First-principles data

formula & symmetry & system & method & result \\
\hline
trigonal TaNbSi2C4 & P3m1 & -4.5% biaxial strain in (10-10), no Poisson relaxation & PET-OMat-S (machine-learned potential) & E_strain 79.27 meV atom⁻¹; direction-averaged in-plane stress σip (positive for tension) -25.14 GPa \\
rhombohedral Mg2HgZn2Se5 & R3m & +2% [11-20] uniaxial strain & DFT (PBEsol) & E_strain 1.576 meV atom⁻¹; tension-positive uniaxial stress 1.002 GPa \\
orthorhombic K2PtSe2 & Immm & +1.5% [100]/[010] shear strain & DFT (r2SCAN) & E_strain 0.385 meV atom⁻¹; tangential stress 0.303 GPa \\
tetragonal InAl2P3 & I-4m2 & +2% biaxial strain in (001), no Poisson relaxation & MS-B86bl & E_strain 9.464 meV atom⁻¹; direction-averaged in-plane stress σip (positive for tension) 3.302 GPa \\
monoclinic Be2ZnSe3 & Cc & +1.2% equibiaxial strain in (001) & DFT (PBEsol) & E_strain 2.744 meV atom⁻¹; direction-averaged in-plane stress σip (positive for tension) 1.939 GPa \\
post-perovskite MgGeO3 & Cmcm & -0.5% equibiaxial strain in (100) & rigid-ion Morse (force field) & E_strain 0.623 meV atom⁻¹; direction-averaged in-plane stress σip (positive for tension) -2.131 GPa \\
orthorhombic MgHfZnGa & Pmmm & +2.25% biaxial strain in (010), no Poisson relaxation & MACE-MPA-0 (machine-learned potential) & E_strain 9.888 meV atom⁻¹; direction-averaged in-plane stress σip (positive for tension) 3.711 GPa \\
Mg2Zn2STe3 & Pmm2 & +3% uniaxial strain along [100], other dimensions held & DFT (r2SCAN) & E_strain 5.778 meV atom⁻¹; tension-positive uniaxial stress 2.111 GPa \\
Cd4Hg2S3TeSe2 & Cm & -3.6% biaxial strain in the (001) plane, other dimensions held & DFT (PBEsol) & E_strain 28.09 meV atom⁻¹; direction-averaged in-plane stress σip (positive for tension) -4.865 GPa \\
tetragonal GeSi3 & P-4m2 & +2.4% strain along the [100] axis, no transverse cell relaxation & Tersoff (force field) & E_strain 6.304 meV atom⁻¹; tension-positive uniaxial stress 4.032 GPa \\
wurtzite MgSe & P63mc & -1.5% equibiaxial strain in (10-10) & BLYP & E_strain 2.633 meV atom⁻¹; direction-averaged in-plane stress σip (positive for tension) -1.055 GPa \\
tetragonal MgCdGe2As4 & I-4 & +1% [100] uniaxial strain & DFT (PBEsol) & E_strain 0.400 meV atom⁻¹; tension-positive uniaxial stress 0.524 GPa \\